## hexagonal B4 Hf3 In1 (P-6m2)
r²SCAN results
density ρ: 11.18 g/cm3
formation energy with respect to competing phases: 11 meV atom⁻¹
cohesive energy of the solid: 6.66 eV per atom
DOS at E_F: 0.24 per eV per atom

## monoclinic Ca2 Ge1 Sn1 Te4 (Pm)
r2SCAN+rVV10 results
density ρ: 5.19 g/cm3
formation energy with respect to competing phases: 29 meV atom⁻¹
cohesive energy of the solid: 3.77 eV per atom

## trigonal Gd1 O2 Se1 Y1 (P3m1)
r²SCAN results
density ρ: 6.71 g/cm3
formation energy with respect to competing phases: 2 meV atom⁻¹
cohesive energy of the solid: 6.65 eV per atom

## monoclinic Ga2 In1 N3 (Cc)
r2SCAN+rVV10 results
density ρ: 6.54 g/cm3
formation energy with respect to competing phases: 28 meV atom⁻¹
cohesive energy of the solid: 4.35 eV per atom

## TiTaN2 (P63/mmc)
r2SCAN+rVV10 results
density ρ: 10.66 g/cm3
formation energy with respect to competing phases: 64 meV atom⁻¹
cohesive energy of the solid: 7.37 eV per atom
DOS at E_F: 0.47 per eV per atom

## monoclinic B3 Ca5 F1 O9 (Cm)
r²SCAN results
density ρ: 2.91 g/cm3
formation energy with respect to competing phases: 4 meV atom⁻¹
cohesive energy of the solid: 6.31 eV per atom

## rhombohedral Fe4 Nb3 Sb4 Zn1 (R3m)
r²SCAN results
density ρ: 8.22 g/cm3
cohesive energy of the solid: 4.22 eV per atom
DOS at E_F: 0.511 per eV per atom

## rhombohedral As1 S3 Tl3 (R3m)
r2SCAN+rVV10 results
density ρ: 7.05 g/cm3
formation energy with respect to competing phases: -26 meV atom⁻¹
cohesive energy of the solid: 3.16 eV per atom
measured: density 7.04 g/cm³ (ellisite, X-ray density, X-ray diffraction)

## orthorhombic Ru1 Se1 Si1 (Pmn21)
r²SCAN results
density ρ: 6.99 g/cm3
formation energy with respect to competing phases: 172 meV atom⁻¹
cohesive energy of the solid: 4.92 eV per atom

## trigonal Ga2 Ge1 Se1 (P-3m1)
HSE results
density ρ: 4.83 g/cm3
formation energy with respect to competing phases: 132 meV atom⁻¹

## cubic Os1 Pt1 W6 (Pm-3)
r²SCAN results
density ρ: 19.75 g/cm3
formation energy with respect to competing phases: 141 meV atom⁻¹
cohesive energy of the solid: 7.64 eV per atom
DOS at E_F: 0.76 per eV per atom

## rhombohedral N1 O1 V3 (R-3)
r²SCAN results
density ρ: 6.11 g/cm3
formation energy with respect to competing phases: 198 meV atom⁻¹
cohesive energy of the solid: 5.69 eV per atom
DOS at E_F: 0.50 per eV per atom

## orthorhombic Pr1 Zn2 (Imma)
r²SCAN results
density ρ: 6.99 g/cm3
formation energy with respect to competing phases: -43 meV atom⁻¹
DOS at E_F: 0.82 per eV per atom

## hexagonal Be2 Co1 (P-62m)
r²SCAN results
density ρ: 5.14 g/cm3
formation energy with respect to competing phases: 27 meV atom⁻¹
cohesive energy of the solid: 4.30 eV per atom
DOS at E_F: 0.34 per eV per atom

## Tb2Al (P63/mmc)
GGA-PBEsol results
density ρ: 7.49 g/cm3
formation energy with respect to competing phases: 21 meV atom⁻¹
DOS at E_F: 1.30 per eV per atom

## cubic Co2 Ga1 Si1 V12 (Fm-3)
r²SCAN results
density ρ: 6.77 g/cm3
formation energy with respect to competing phases: 25 meV atom⁻¹
cohesive energy of the solid: 4.82 eV per atom
DOS at E_F: 0.99 per eV per atom

## ZnGe8S (Imm2)
r²SCAN results
density ρ: 5.06 g/cm3
formation energy with respect to competing phases: 48 meV atom⁻¹
cohesive energy of the solid: 3.69 eV per atom

## rhombohedral Bi1 Sb1 Sn1 Te1 (R3m)
r2SCAN+rVV10 results
density ρ: 7.35 g/cm3
formation energy with respect to competing phases: -7 meV atom⁻¹
cohesive energy of the solid: 2.98 eV per atom

## hexagonal C3 Ga1 Sr1 (P6/mmm)
r²SCAN results
density ρ: 4.22 g/cm3
formation energy with respect to competing phases: -52 meV atom⁻¹
cohesive energy of the solid: 5.78 eV per atom
DOS at E_F: 0.23 per eV per atom

## rhombohedral Al1 Ga1 N2 (R3m)
r²SCAN results
density ρ: 4.75 g/cm3
formation energy with respect to competing phases: 20 meV atom⁻¹
cohesive energy of the solid: 5.12 eV per atom

## tetragonal Co1 Ni1 Si2 Y1 (I-4m2)
GGA-PBEsol results
density ρ: 6.05 g/cm3
formation energy with respect to competing phases: 24 meV atom⁻¹
DOS at E_F: 0.66 per eV per atom

## Ge2As2S7 (Pna21)
r²SCAN results
density ρ: 2.36 g/cm3
formation energy with respect to competing phases: 8 meV atom⁻¹
cohesive energy of the solid: 3.39 eV per atom

## monoclinic Cu2 Ge5 P8 Zn1 (C2)
r2SCAN+rVV10 results
density ρ: 4.36 g/cm3
formation energy with respect to competing phases: 4 meV atom⁻¹
cohesive energy of the solid: 3.83 eV per atom

## cubic Ca1 Cu6 O8 (Fm-3m)
r²SCAN results
density ρ: 4.75 g/cm3
formation energy with respect to competing phases: 78 meV atom⁻¹
cohesive energy of the solid: 4.25 eV per atom
DOS at E_F: 0.16 per eV per atom

## hexagonal scandium monosulfide (ScS) (P63/mmc)
r²SCAN results
density ρ: 3.60 g/cm3
formation energy with respect to competing phases: -46 meV atom⁻¹
cohesive energy of the solid: 5.61 eV per atom
DOS at E_F: 0.39 per eV per atom
measured: ScS (NaCl type, Fm-3m): density 3.66 g/cm³ (298 K)

## monoclinic Al4 Ge3 Os8 Si6 (Cc)
r²SCAN results
density ρ: 11.12 g/cm3
cohesive energy of the solid: 6.06 eV per atom

## trigonal Ga1 H4 La1 Pr4 (P-3m1)
GGA-PBEsol results
density ρ: 6.01 g/cm3
formation energy with respect to competing phases: 159 meV atom⁻¹
DOS at E_F: 0.91 per eV per atom

## tetragonal La1 O2 Te1 Y1 (I4mm)
r²SCAN results
density ρ: 6.18 g/cm3
formation energy with respect to competing phases: 21 meV atom⁻¹
cohesive energy of the solid: 6.46 eV per atom

## Nb3N4 (I-43m)
r²SCAN results
density ρ: 6.79 g/cm3
formation energy with respect to competing phases: 172 meV atom⁻¹
cohesive energy of the solid: 6.54 eV per atom
DOS at E_F: 0.47 per eV per atom

## K2Ag2US4 (C2/m)
r²SCAN results
density ρ: 5.02 g/cm3
formation energy with respect to competing phases: -9 meV atom⁻¹
cohesive energy of the solid: 3.99 eV per atom

## rhombohedral Ge2 S1 Se1 (R3m)
r2SCAN+rVV10 results
density ρ: 4.72 g/cm3
formation energy with respect to competing phases: 21 meV atom⁻¹
cohesive energy of the solid: 3.72 eV per atom

## monoclinic Li1 O3 Sc2 (C2/m)
r²SCAN results
density ρ: 3.84 g/cm3
formation energy with respect to competing phases: 85 meV atom⁻¹
cohesive energy of the solid: 6.18 eV per atom
DOS at E_F: 0.18 per eV per atom